DFT results

crystal  symmetry  case  method  remark  calculated energy gap [eV]  experimental value
PbLaKSeTe2  #63  at the lattice parameters of PbLaAgSeTe2  DSH+SOC  -  0.6  -
B7P3As2Sb2  #160  -  HSE06  -  0.8  -
ScGeNO2  #74  -  r2SCAN  -  1.6  -
Lu2CS  #194  at the lattice parameters of Sc2CS  PBEsol  -  0.0  -
ordered AsSeI0.75Br0.25  #8  -  HSE06+D3(BJ)  -  1.6  -
LaW2SiGeC  P4mm  -  MS1  -  0.0  -
MgZn2Cd2Te5  P1  -  LMBJ  -  2.4  -
Sn2GePb5  #6  (001) in-plane biaxial strain of +3%  r2SCAN  -  0.0  -
ordered Ga0.5Al0.5P0.25As0.75  #42  -  HSE06  -  2.0  -
Zn3AsCl2I  #6  at the lattice parameters of Zn3PCl2I  HSE06  -  2.2  -
N3SO2F  Cc  at 1 GPa  HSE06+D3(BJ)  -  6.3  -
MgRhSb  #216  -  HISS  -  0.0  -
SrCo2Sn2  #139  -  MS2  -  0.0  -
Pb3Ge5  Amm2  -  HSEsol+SOC  -  0.0  -
Hf2AlC  #12  -  optB88-vdW  -  0.0  -
TiNi  #51  at the lattice parameters of TiPd  r²SCAN+rVV10  -  0.0  unstrained TiNi (phase not stated): band gap = 0 eV (metallic, no gap)
NbZr5N6  #123  -  HSE03+SOC  -  0.0  -
HfZrCN  #187  -  revTPSS  -  0.0  -
W4Ni3  #191  -  r2SCAN  -  0.0  -
AuInSn  P4/nmm  -  HSEsol  -  0.0  -
Ta3Co5  Cmmm  -  LDA  -  0.0  -
Cu2ZnGeS3Te  #8  +1.5% [001]/[010] shear strain  HISS+SOC  -  1.7  -
TaTiMo2P4  Pmm2  -  HSE06  -  0.0  -
AgInSnTe4  #82  -  HSE06  -  1.3  -
Hf2Nb2CN2  #44  -  HISS  -  0.0  -
RbCl  #194  -  TPSS  -  5.1  RbCl (rocksalt, Fm-3m): band gap = 8.2 eV (80 K, direct, Γ15(3/2)-Γ1 interband threshold, optical absorption)
ZnMnP  #129  -  HSE06  doubtful: it relaxed to a cell whose proportions differ from the given one's by over 8%  0.0  -
CdGa4As4S  #160  at the lattice parameters of ZnGa4As4S  r2SCAN  -  1.2  -
As2S2Se  #166  -  HSE06+D3  -  1.3  As2S2Se (amorphous): optical gap = 2.1 eV
Sc2Te2Se  #9  -  evGW0@PBEsol  -  1.6  -
Hg4ZnS5  I-4m2  +1% uniaxial strain along [100], other dimensions held  HSE06  -  0.7  -
SrCa2TeO6  #148  -  r2SCAN  -  4.1  -